Simulation summary

rev-vdW-DF2 predicts that the reaction Ru(PhEt)(chd)* + O* → Ru(cyclo[CH2CHCHCHCHCH])(PhEt)* + OH* on Ru(0001) (PhEt: ethylbenzene, chd: 1,3-cyclohexadiene) (remark: this method missed its lab check) has a barrier height from the separately adsorbed reactants of 2.03 eV. RPBE//rev-vdW-DF2 gives the reaction Rh(C2H4)2(acac)* + H* → Rh(C2H4)2* + Hacac* on Rh(111) (Hacac: acetylacetone (enol), acac: acetylacetonate) (remark: only an estimate, as no saddle converged) a barrier height from the separately adsorbed reactants of 0.68 eV. RPBE//rev-vdW-DF2 gives the reaction MoHCp(CO)3* + O* → MoH(cyclo[CCHCHCHCH])(CO)3* + OH* on Mo(110) (remark: a much lower path may exist) a barrier height from the separately adsorbed reactants of 3.11 eV. rev-vdW-DF2 predicts that CHCHCHCCCHO* + O* → CCHCHCCCHO* + OH* on Ir(211) (remark: this method missed its lab check) has a barrier height from the separately adsorbed reactants of 1.74 eV.